First-principles data

We ran r²SCAN+rVV10 on a neutral S vacancy (site 3 of 7) in W3SnS7Se (space group P3m1) (36-atom cell, from the pure elements) (remark: doubtful: the cells may differ in a second way, such as a distortion that only some of them made, so their differences needn't come from the stated change) and found that its defect formation energy is -0.97 eV.
We ran WC on v_Al^0 (2-fold site) in Al5Fe (space group I4/mcm) (24-atom simulation cell, Al-rich chemical potentials) (remark: doubtful: it includes the strain energy of another functional's geometry) and found that its defect formation energy is 2.08 eV.
When a neutral Sn-on-Zn antisite (site 2 of 3) in CdZn3SnO6 (space group R3m) (33-atom cell, from the pure elements) is calculated with r²SCAN+D3(BJ), the defect formation energy is -0.20 eV.
When v_Te^0 (site 1 of 4) in S3SeSn4Te4 (space group P3m1) (relative to the pure elements, supercell of 36 atoms) is calculated with r²SCAN+rVV10 (remark: doubtful: the cells may differ in a second way, such as a distortion that only some of them made, so their differences needn't come from the stated change), the defect formation energy is 0.46 eV.
We ran r²SCAN+rVV10 on S_i^0 in CoS2O6F2 (cobalt(II) fluorosulfate) (space group P-3) (relative to the pure elements, supercell of 33 atoms) and found that its defect formation energy is 2.02 eV.
When a neutral S vacancy in Zn3STe2 (space group P63mc) (36-atom cell, from the pure elements) is calculated with LDA (remark: doubtful: it includes the strain energy of another functional's geometry), the defect formation energy is 4.25 eV.
When v_Y^0 (next to 4 Pt and 8 Si) in PtSi3Y2 (space group Fmmm) (relative to the pure elements, supercell of 24 atoms) is calculated with OFR2 (remark: doubtful: it includes the strain energy of another functional's geometry), the defect formation energy is 4.29 eV.
We ran PET-OMat-S (machine-learned potential) on a neutral Sr vacancy in Sr2Rh4CuSb3 (space group P-4m2) (30-atom cell, from the pure elements) and found that its defect formation energy is 3.20 eV.
When v_Ag^0 in AgAuSn (space group F-43m) (relative to the pure elements, supercell of 24 atoms) is calculated with PBEsol, the defect formation energy is 0.53 eV.
When v_Ti^0 in Mo7Ti (space group R-3m) (32-atom simulation cell, Ti-rich chemical potentials) is calculated with HSE06 (remark: doubtful: it includes the strain energy of another functional's geometry), the defect formation energy is 4.57 eV.
We ran OFR2 on v_Zr^0 (site 2 of 3) in NiSi8Ti4Zr3 (space group Pm) (relative to the pure elements, supercell of 32 atoms) (remark: doubtful: it includes the strain energy of another functional's geometry) and found that its defect formation energy is 3.36 eV.
When v_Te^0 (next to 4 Mg) in Mg3S4Te2Zn3 (space group P3m1) (relative to the pure elements, supercell of 36 atoms) is calculated with HSE06 (remark: doubtful: it includes the strain energy of another functional's geometry), the defect formation energy is 2.45 eV.
When v_Al^0 in AlGaN2 (space group P4/nmm) (relative to the pure elements, supercell of 32 atoms) is calculated with HSE06 (remark: doubtful: it includes the strain energy of another functional's geometry), the defect formation energy is 8.61 eV.
When a neutral vanadium antisite on the tantalum site in O4TaV (space group P2/c) (relative to the pure elements, supercell of 24 atoms) is calculated with HSE06 (remark: doubtful: it includes the strain energy of another functional's geometry), the defect formation energy is 2.63 eV.
We ran r²SCAN on v_Ni^0 in NiRh2Ti (space group P4/mmm) (relative to the pure elements, supercell of 32 atoms) and found that its defect formation energy is 2.26 eV.
We ran MS1 on Va_Y^0 in N2VY (space group P63/mmc) (relative to the pure elements, supercell of 32 atoms) and found that its defect formation energy is 4.15 eV.